When BaRhIrO₆ (P312, trigonal) is calculated with r2SCAN, the bulk modulus is 95 GPa.
When Cr2Ru2N (R-3m) is calculated with r2SCAN, the E_form is -0.2 eV per atom.
When CsBiHg₂Br₈ (P1̄, triclinic) is calculated with r2SCAN+rVV10, the nearest-neighbour Hg–Br distance is 2.55 angstrom, the nearest-neighbour Bi–Br distance is 2.84 angstrom and the nearest-neighbour Cs–Br distance is 3.60 angstrom.
We ran r2SCAN on Pa₃N₄Se (P4/mmm, tetragonal) and found that its spectral reflectance R(λ) at 450 nm is 40 %, its spectral reflectance R(λ) at 550 nm is 34 %, its spectral reflectance R(λ) at 633 nm is 31 % and its spectral reflectance R(λ) at 650 nm is 30 %.
We ran r2SCAN+rVV10 on SrPb₂Br₆ (R3̄m, rhombohedral) and found that its V/N is 36 Å³/atom.
When LaMg₅Ru₂ (P4₂/ncm, tetragonal) is calculated with r2SCAN, the Ru quadrupolar coupling constant CQ (absolute value) is 127 MHz and the highest Ru NQR frequency is 35.2 MHz.
When SrCeInBr₆ (P3̄1c, trigonal) is calculated with r2SCAN+U shifted to the HSE06 gap, the n⊥c (λ = 589 nm) is 1.80 and the n (E ∥ c, λ = 589 nm) is 1.77.
When Ca3Al2O6 (cubic, Pa-3) is measured, the refractive index is 1.71 (clinker mineral). When Ca3Al2O6 (I4/mmm) is calculated with r2SCAN shifted to the HSE06 gap, the static refractive index n(0) is 1.79, the electronic contribution to the dielectric constant is 3.20, the refractive index at 589 nm is 1.81, the optical birefringence (λ → ∞) is 0.032, the optical birefringence at 589 nm is 0.034 and the constringence is 50.